- SrAg2GeSe2S2 [C2, monoclinic]: r²SCAN electron density of states mass 0.28 m_e, effective density of conduction states at 300 K 3.8e+18 per cm³, distance to the next conduction band 1.52 eV, hole mass 0.41 m_e, hole density of states mass 0.44 m_e, effective density of valence states at 300 K 7.3e+18 per cm³
- Cs3TlNp2Se6 [C2/m, monoclinic]: r2SCAN+rVV10 mean Bader charge (Cs) 0.78 e, mean Bader charge (Tl) 0.51 e, mean Bader charge (Np) 1.90 e, mean Bader charge (Se) -1.11 e
- CuAg8 [I4/mmm, tetragonal]: r²SCAN reflectance (450 nm) 76 %, reflectance (550 nm) 92 %, reflectance (633 nm) 96 %, reflectance (650 nm) 96 %
- Ag2InGaTe4 [I-42m, tetragonal]: r2SCAN+rVV10 mean Bader charge (Ag) 0.13 e, mean Bader charge (In) 0.84 e, mean Bader charge (Ga) 0.72 e, mean Bader charge (Te) -0.45 e
- La6Ga11TaO28 [C2, monoclinic]: r²SCAN mean Bader charge (La) 2.24 e, mean Bader charge (Ga) 1.93 e, mean Bader charge (Ta) 3.02 e, mean Bader charge (O) -1.35 e
- YNiZnGe2 [I-4m2, tetragonal]: r²SCAN states at the Fermi level per eV per atom of its element (Y 4d) 0.35, states at the Fermi level per eV per atom of its element (Ni 3d) 0.31, states at the Fermi level per eV per atom of its element (Zn 3d) 0.009, states at the Fermi level per eV per atom of its element (Ge 4s) 0.014, states at the Fermi level per eV per atom of its element (Ge 4p) 0.16
- chromic sulfate [R-3, rhombohedral]: r2SCAN+U largest spin moment within a sphere 2.43 μB
- CaHfRh2 [P4/mmm, tetragonal]: r²SCAN permittivity at 633 nm (ε1) -3.2, permittivity at 633 nm (ε2) 11
- YPt3B [P2_1/m, monoclinic]: r²SCAN interband ε2 (0.5 eV) 28, interband ε2 (0.75 eV) 35, interband ε2 (1 eV) 40, interband ε2 (1.25 eV) 36, interband ε2 (1.5 eV) 30, interband ε2 (2 eV) 20
- C9H6Cd2Cl3N7 [P2_1, monoclinic]: r2SCAN+rVV10 energy above hull 222 meV/atom, cohesive energy 4.74 eV/atom, density 2.56 g/cm³
- La6Ag2N [P2_1/c, monoclinic]: r²SCAN field gradient Vzz (Ag) 8.16 ×10²¹ V/m², field gradient's asymmetry (Ag) 0.25, field gradient Vzz (N) 0.72 ×10²¹ V/m², field gradient's asymmetry (N) 0.91, quadrupole coupling size (N) 0.356 MHz, highest NQR line (N) 0.348 MHz
- ZrTi5Mn4 [P4/mmm, tetragonal]: r²SCAN absorption of a small sphere in water (400 to 700 nm) 12 μm²/μm³, absorption of a small sphere in water (700 to 1350 nm) 5.2 μm²/μm³
- Ag2Mn3Br8 [R-3m, rhombohedral]: r2SCAN+U+rVV10 hole mass (in the ab plane) 3.7 m_e, hole mass (along c) 2.2 m_e
- SrSI [C2/m, monoclinic]: r2SCAN+rVV10 shifted to the HSE06 gap onset of direct absorption at 1 per μm 3.79 eV, calculated onset above band gap 0.10 eV, onset of direct absorption at 10 per μm 4.25 eV, direct absorption at 589 nm 0.00 per μm, efficiency of an ideal solar cell 0.5 μm thick by direct absorption 0.3 %
- Ba2LaTi2O7 [I4/mmm, tetragonal]: r2SCAN+U volume 14.1 Å³/atom
- Cu7Ag [Cmmm, orthorhombic]: r²SCAN permittivity at 633 nm (ε1) -10, permittivity at 633 nm (ε2) 7.6
- tungsten tetrachloride [P-1, triclinic]: r2SCAN+U+rVV10 electron mass (along c) 1.4 m_e
- AcB2O4Br [P-1, triclinic]: r2SCAN+SOC valence spin splitting 0.00 meV, valence spin splitting coefficient α 0.00 eV Å, conduction spin splitting 0.00 meV, conduction spin splitting coefficient α 0.00 eV Å
- MnFeP2 [Pmc21]: r²SCAN states at the Fermi level 0.32 per eV per atom
- Pd8In2Se [P4/mmm, tetragonal]: r²SCAN states at the Fermi level per eV per atom of its element (Pd 4d) 0.22, states at the Fermi level per eV per atom of its element (In 5s) 0.11, states at the Fermi level per eV per atom of its element (In 5p) 0.086, states at the Fermi level per eV per atom of its element (Se 4p) 0.46
- Y6ScZn2 [C2/m, monoclinic]: r²SCAN mean Bader basin volume (Y) 27.0 Å³, mean Bader basin volume (Sc) 16.8 Å³, mean Bader basin volume (Zn) 32.5 Å³
- Pd5CuAu6 [Cmmm, orthorhombic]: r²SCAN interband ε2 (3 eV) 9.9, interband ε2 (5 eV) 4.6
- IrO2F [Cc]: r²SCAN mean Bader basin volume (Ir) 11.3 Å³, mean Bader basin volume (O) 11.7 Å³, mean Bader basin volume (F) 11.3 Å³
- Y5PtSe4 [I4/mmm, tetragonal]: r²SCAN calculated band gap with spin-orbit coupling 0.00 eV